clean Y₂O₃(111) surface of the bixbyite phase, reaction Y* + WF6(g) → [1 W in Y's place, with 3 F adsorbed]* + YF3(g) at a top Y atom (originally bonded to 5 O), in-plane supercell area: 1.94 nm2 by ωB97M-V//r²SCAN+rVV10 (remark: not checked against measurements) -> reaction energy of the conversion -5.17 eV
homogeneous gas reaction SiH₃N(CH₃)₂ + SiH₂ → CH₃N(CH₃)SiH₂SiH₃ (bond insertion) by ωB97X-D3(BJ) -> reaction entropy at 298 K and 1 bar -147.2 J/(mol K), zero-point contribution to the reaction enthalpy 14.0 kJ/mol
Si(111) covered by 1 ML H (one per top Si atom), etch step (*Si)SiH3 → *SiH + SiH2(g) (SiH2 leaving), in-plane supercell area: 1.15 nm2 by RPBE//r²SCAN+rVV10 (remark: r2SCAN+rVV10 missed its lab check on barriers; a structure isn't fully relaxed; no saddle was found) -> activation barrier 2.44 eV
gas-phase dissociation GaHEt2 → GaEt2 + H by ωB97M-V//ωB97X-D3(BJ) (remark: not checked against measurements) -> bond dissociation energy at 0 K 3.40 eV
amorphous InGaZnO4 with 6.9 OH per nm², surface Ga atom (bonded to 3 O, and to O of the adsorbate; 1.3 Å below the adsorbate-free surface's top heavy atom) beside reacted hexafluoroacetylacetone (enol) (split into C5HF6O2 (on Ga) and H (on O)), coverage 0.86 per nm² by r²SCAN ΔSCF on r²SCAN+rVV10 geometries (remark: its lab check passed, but had no case like this; one small patch, and a learned potential made the glass; the surface is metastable, as it has a lower form; its calibration, in a metal, may not carry over; other products may be lower) -> core-level Ga 2p3/2 binding energy (from the vacuum level of the adsorbate-free surface, calibrated to one measured line) 1122.64 eV
HfZrO4 in Pc, interstitial N, polar orthorhombic phase, Hf and Zr in alternate (001) planes, charge 0, spin 1/2, about C1 symmetry, nucleus: O with 2 Hf at 2.06 to 2.16 Å and 1 Zr at 2.11 Å, 2.59 Å from the atom with the most spin by DD-PBE0 on HSE06 geometries -> isotropic ¹⁷O hyperfine coupling a -15.0 MHz, axial ¹⁷O hyperfine coupling b (A∥ = a + 2b) -4.96 MHz, quadrupole coupling eQVzz/h of ¹⁷O 1.79 MHz, net spin on the atom (in its Voronoi cell) 0.029 electrons
AlCl_ads + H_ads → Al_ads + HCl_ads on the (110) surface of molybdenum by r²SCAN+rVV10//rev-vdW-DF2 (remark: this method puts whole depositions too far uphill) -> reaction energy (each species adsorbed separately) 2.33 eV
hydrogen interstitial (H_i) in a-In-Ga-Zn-O with In:Ga:Zn = 2:1:3, H attached to both Zn (1.67 Å) and Ga (1.81 Å), 2.37 Å from the closest O, charge state q = -1 by r²SCAN (remark: a learned potential made the glass; this method's wavenumbers just missed their lab check) -> highest harmonic wavenumber of H 1622 cm-1, Bader charge of H -0.49 e